DFT results

Q: What does LAK on r2SCAN geometries give for a Zn atom (neighbours O at 1.97 and 2.02 Å; H at 1.67 Å; nearest metal Ga at 2.70 Å; 1.67 Å from the defect) at an O vacancy with one H 2.5 Å away (charge -1; as H on metal; the missing O was bonded to 1 Ga and 3 Zn; the metals nearest to the vacant site are Ga at 1.6 Å, Zn at 1.6 Å, Zn at 1.7 Å, Zn at 2.5 Å and Ga at 3.2 Å) in amorphous Ga-Zn oxide (Ga:Zn = 1:5) (remark: such values missed their lab check; a learned potential made the glass; metals trap two of the electrons, and in HSE06 such forms are almost never as stable as charge +1)?
A: The ⁶⁷Zn NMR quadrupolar coupling parameter C_Q is 12.9 MHz and the EFG asymmetry parameter η is 0.69.

Q: What does HSE06 on r2SCAN geometries give for a Zn atom (bonded to 3 O and 1 H; to 3 O without the defect; 2.00 Å from the defect) at interstitial H (charge -1; as H on metal; nearest metals Zn at 1.8 Å, In at 2.0 Å, Zn at 2.0 Å, Ga at 3.1 Å and Zn at 3.6 Å) in amorphous In-Ga-Zn oxide (In:Ga:Zn = 1:3:2) (remark: such values missed their lab check; a learned potential made the glass; usually not the lowest form at this charge; includes a lasting rearrangement of the glass)?
A: The ⁶⁷Zn NMR quadrupolar coupling parameter C_Q is -44.7 MHz.

Q: What does LAK on r2SCAN geometries give for a Zn atom (bonded to 5 O; 3.68 Å from the defect) at an O vacancy with one H 2.4 Å away (charge -1; as H on metal; the missing O was bonded to 1 In and 3 Zn; the metals nearest to the vacant site are In at 1.7 Å, Zn at 1.8 Å, Zn at 2.0 Å, Zn at 2.3 Å and In at 3.3 Å) in amorphous oxide of In and Zn in the atomic ratio 1:3 (remark: such values missed their lab check; a learned potential made the glass; it may ionize in a larger cell; metals trap two of the electrons, and in HSE06 such forms are almost never as stable as charge +1)?
A: The ⁶⁷Zn NMR quadrupolar coupling parameter C_Q is 12.1 MHz.

Q: What does HSE06 on r2SCAN geometries give for a Zn atom (neighbours O at 1.88, 1.92, 2.00 and 2.06 Å; nearest metal Zn at 3.00 Å; 3.07 Å from the defect) at interstitial H (charge +1; as a hydroxyl; nearest metals Zn at 2.3 Å, Ga at 2.5 Å, Zn at 2.5 Å, In at 2.7 Å and Ga at 2.9 Å) in amorphous indium gallium zinc oxide with an atomic ratio of In:Ga:Zn = 2:1:2 (remark: such values missed their lab check; a learned potential made the glass)?
A: The ⁶⁷Zn NMR quadrupolar coupling parameter C_Q is -25.9 MHz and the EFG asymmetry parameter η is 0.67.

Q: What does r²SCAN give for a Zn atom (bonded to 5 O at 2.00 to 2.22 Å) in amorphous oxide of In and Zn in the atomic ratio 1:2 (defect-free, quenched sample 7) (remark: such values missed their lab check; a learned potential made the glass)?
A: The ⁶⁷Zn NMR quadrupolar coupling parameter C_Q is 10.5 MHz and the EFG asymmetry parameter η is 0.22.

Task: estimate the r²SCAN result for a Zn atom (bonded to 4 O; 3.32 Å from the defect) at an O vacancy (charge 0; the missing O was bonded to 1 In and 3 Zn; nearest metals Zn at 1.6 Å, Zn at 2.1 Å, Zn at 2.3 Å, In at 2.6 Å and Zn at 3.3 Å) in amorphous oxide of In and Zn in the atomic ratio 1:5 (remark: such values missed their lab check; a learned potential made the glass).
Answer: ⁶⁷Zn NMR quadrupolar coupling parameter C_Q 20.5 MHz and EFG asymmetry parameter η 0.69

Task: estimate the LAK on r2SCAN geometries result for a Zn atom (bonded to 4 O; 2.22 Å from the defect) at interstitial H (charge -1; as a hydroxyl; nearest metals Zn at 2.2 Å, Zn at 2.5 Å, Ga at 2.7 Å, Ga at 2.8 Å and Ga at 3.0 Å) in amorphous oxide of Ga and Zn in the atomic ratio 1:1 (remark: such values missed their lab check; a learned potential made the glass; metals trap two of the electrons).
Answer: ⁶⁷Zn NMR quadrupolar coupling parameter C_Q 26.2 MHz

Q: What does LAK on r2SCAN geometries give for a Zn atom (bonded to 4 O; 3.99 Å from the defect) at two interstitial H from a split H2 (charge 0; as one H on metal and a hydroxyl; the metals nearest to either H are Zn at 1.6 Å, Ga at 2.4 Å, Zn at 2.5 Å, Ga at 2.6 Å and Zn at 2.7 Å) in low-density amorphous InGaZnO4 (5.53 g/cm³) (remark: such values missed their lab check; a learned potential made the glass)?
A: The ⁶⁷Zn NMR quadrupolar coupling parameter C_Q is -21.3 MHz.

Q: What does r²SCAN give for a Zn atom (bonded to 4 O and 1 H; to 4 O without the defect; 1.96 Å from the defect) at interstitial H (charge -1; as H on metal; nearest metals Zn at 1.6 Å, Zn at 2.0 Å, Zn at 2.7 Å, Zn at 2.9 Å and Zn at 3.0 Å) in amorphous oxide of Ga and Zn in the atomic ratio 1:2 (remark: such values missed their lab check; a learned potential made the glass; usually not the lowest form at this charge; includes a lasting rearrangement of the glass)?
A: The ⁶⁷Zn NMR quadrupolar coupling parameter C_Q is 20.0 MHz and the EFG asymmetry parameter η is 0.40.

Q: What does HSE06 on r2SCAN geometries give for a Zn atom (bonded to 4 O; 2.33 Å from the defect) at interstitial H (charge +1; as a hydroxyl; nearest metals Zn at 2.3 Å, Zn at 2.4 Å, Ga at 2.5 Å, Zn at 2.6 Å and Ga at 2.7 Å) in amorphous indium gallium zinc oxide with an atomic ratio of In:Ga:Zn = 1:3:6 (remark: such values missed their lab check; a learned potential made the glass)?
A: The ⁶⁷Zn NMR quadrupolar coupling parameter C_Q is 17.1 MHz.

Q: What does HSE06 on r2SCAN geometries give for a Zn atom (bonded to 4 O; 3.54 Å from the defect) at an O vacancy (charge 0; the missing O was bonded to 2 Ga and 1 Zn; nearest metals Ga at 1.6 Å, Zn at 1.8 Å, Ga at 2.3 Å, Ga at 2.5 Å and Zn at 3.4 Å) in amorphous oxide of Ga and Zn in the atomic ratio 2:1 (remark: such values missed their lab check; a learned potential made the glass)?
A: The ⁶⁷Zn NMR quadrupolar coupling parameter C_Q is 11.8 MHz.

Task: estimate the LAK on r2SCAN geometries result for a Zn atom (bonded to 4 O; 2.50 Å from the defect) at interstitial H (charge -1; as a hydroxyl; nearest metals Zn at 2.4 Å, Zn at 2.5 Å, Zn at 2.6 Å, Zn at 2.8 Å and In at 3.3 Å) in amorphous oxide of In and Zn in the atomic ratio 1:1 (remark: such values missed their lab check; a learned potential made the glass; it may ionize in a larger cell; metals trap two of the electrons, and in HSE06 such forms are almost never as stable as charge +1).
Answer: ⁶⁷Zn NMR quadrupolar coupling parameter C_Q 14.7 MHz